Computed values

Formula & System & Theory & Remark & Result \\
\hline
amorphous In-Zn oxide (In:Zn = 1:5) & Zn atom (bonded to 4 O; 3.21 Å from the defect) at an O vacancy holding one H (charge -1; as H on metal; the missing O was bonded to 4 Zn; nearest metals Zn at 1.7 Å, Zn at 1.8 Å, Zn at 1.9 Å, Zn at 2.1 Å and Zn at 3.2 Å) & HSE06 on r²SCAN geometries & such values missed their lab check; a learned potential made the glass; it may ionize in a larger cell; metals trap two of the electrons, and in HSE06 such forms are almost never as stable as charge +1 & zinc-67 quadrupolar coupling C_Q 30.4 MHz \\
amorphous Ga-Zn oxide (Ga:Zn = 1:5) & Zn atom (bonded to 4 O; 3.45 Å from the defect) at an O vacancy holding one H (charge -1; as H on metal; the missing O was bonded to 1 Ga and 3 Zn; nearest metals Ga at 1.6 Å, Zn at 1.7 Å, Zn at 2.1 Å, Zn at 2.2 Å and Zn at 3.0 Å) & DFT-r2SCAN & such values missed their lab check; a learned potential made the glass; it may ionize in a larger cell; metals trap two of the electrons, and in HSE06 such forms are almost never as stable as charge +1 & zinc-67 quadrupolar coupling C_Q 20.6 MHz; asymmetry η_Q of the quadrupole coupling tensor 0.53 \\